A gallium–vacancy defect pair (Ga$_{Mg}$–V$_{O}$) in rocksalt magnesium oxide (charge 0, spin 1/2, about C4v symmetry, nucleus: Mg with 5 O at 2.06 to 2.11 Å, 4.03 Å from the atom with the most spin) was studied in r2SCAN on HSE06 geometries, where its quadrupole coupling eQVzz/h of ²⁵Mg equals -0.39 MHz and its net spin on the atom (in its Voronoi cell) equals 0.195 electrons. Within DD-PBE0 on HSE06 geometries, Mg on C's site next to N on C's site in C (space group Fd-3m) (charge 0, spin 1/2, about Cs symmetry, nucleus: Mg with 1 N at 1.80 Å and 11 C at 1.84 to 2.57 Å, part of the defect, 1.87 Å from the atom with the most spin) is found to have a quadrupole coupling eQVzz/h of ²⁵Mg of 22.2 MHz and a net spin on the atom (in its Voronoi cell) of 0.063 electrons. Within DD-PBE0 on HSE06 geometries, a magnesium–sulfur defect pair (Mg$_{Hf}$–S$_{O}$) in monoclinic hafnia (charge -1, spin 1/2, on the O site with 3 Hf at a mean 2.08 Å, about C1 symmetry, nucleus: Mg with 4 O at 1.95 to 2.21 Å and 1 S at 2.36 Å, part of the defect, 2.36 Å from the atom with the most spin) (remark: this charge is never the stable one) is found to have a quadrupole coupling eQVzz/h of ²⁵Mg of -8.00 MHz and a net spin on the atom (in its Voronoi cell) of 0.009 electrons. Within HSE06 hybrid DFT, a boron–magnesium defect pair (B$_{Al}$–Mg$_{Al}$) in wurtzite aluminum nitride (space group P6$_3$mc, no. 186) (charge 0, spin 1/2, about Cs symmetry, nucleus: Mg with 4 N at 2.02 to 2.12 Å, part of the defect, 3.08 Å from the atom with the most spin) is found to have a quadrupole coupling eQVzz/h of ²⁵Mg of -5.65 MHz, a field-gradient asymmetry η of 0.50 and a net spin on the atom (in its Voronoi cell) of 0.000 electrons. A magnesium–phosphorus defect pair (Mg$_{Si}$–P$_{C}$) in 4H-silicon carbide (4H polytype, charge 0, spin 1/2, on the quasi-cubic site of C and the quasi-cubic site of Si, about Cs symmetry, nucleus: Mg with 4 C at 2.03 to 2.53 Å and 1 P at 2.34 Å, part of the defect, 2.13 Å from the atom with the most spin) was studied in r2SCAN on HSE06 geometries, where its quadrupole coupling eQVzz/h of ²⁵Mg equals -16.1 MHz and its net spin on the atom (in its Voronoi cell) equals 0.048 electrons. A hafnium–magnesium defect pair (Hf$_{Ga}$–Mg$_{Ga}$) in β-gallium(III) oxide (space group C2/m, no. 12) (charge +1, spin 1/2, on the Ga site with 6 O at a mean 2.00 Å and the Ga site with 6 O at a mean 2.00 Å, about C1 symmetry, nucleus: Mg with 6 O at 1.98 to 2.12 Å, part of the defect, 2.12 Å from the atom with the most spin) was studied in PBEsol on HSE06 geometries (remark: the sign means little, as η is near 1), where its quadrupole coupling eQVzz/h of ²⁵Mg equals 4.61 MHz. A gallium–magnesium defect pair (Ga$_{Al}$–Mg$_{Al}$) in α-aluminum oxide (space group R-3c, no. 167) (charge +1, spin 1, about C1 symmetry, nucleus: Mg with 6 O at 1.94 to 2.34 Å, part of the defect, 2.34 Å from the atom with the most spin) was studied in DD-PBE0 on HSE06 geometries, where its quadrupole coupling eQVzz/h of ²⁵Mg equals 11.6 MHz and its net spin on the atom (in its Voronoi cell) equals 0.005 electrons.